Simulation summary

HSE06 ΔSCF on r²SCAN geometries gives Ge on Zr's site next to Ta on Zr's site in monoclinic ZrO2 [P21/c] (charge +1, atom: Ta with 7 O at 1.94 to 2.28 Å, part of the defect) (remark: such values missed their lab check, which had only other elements; the frozen core may make Ta's shifts 10 to 20% too large) a Ta 4f core-level binding energy shift relative to substitutional Ta on the Zr site in charge state +1 of -0.23 eV.
PBEsol ΔSCF on r²SCAN geometries gives a Ta atom (bonded to 1 H at 1.75 Å and 5 N at 2.13 to 2.34 Å; bonded to the added H; 4.5 Å into the electrode from the electrode's other outer plane) at interstitial H (3.2 Å into the electrode from the electrode's outer plane) in a stack of a-HfO2 between two TaN(001) contacts (4.8 extra O/nm²) (remark: atoms' shifts narrowly missed their lab check; one small model of the interface; the stack has a lower, rebuilt form) a Ta 4f chemical shift relative to the same atom in the absence of the defect of -0.23 eV, a ΔEB^initial(Ta 4f) vs. the same atom without the defect of -0.31 eV and a ΔEB^final(Ta 4f), screening term only, vs. the same atom without the defect of 0.08 eV.